With optPBE-vdW, we obtain for CdSnGePAs (P1) an electronic density of states near the Fermi level (within about 0.4 eV) of 0.119 states/eV per atom. With r²SCAN, we obtain for Cu at the Co position (site 4 of 5) in Co$_5$Pd$_2$Ni (R3m) (5% Cu-doped) an electronic density of states near the Fermi level (within about 0.4 eV) of 0.955 states/eV per atom, a spin polarization near E$_F$ of -69.45 %, a total spin magnetic moment of the cell of 40.15 μB and a highest spin magnetic moment among all atomic sites of 2.010 μB.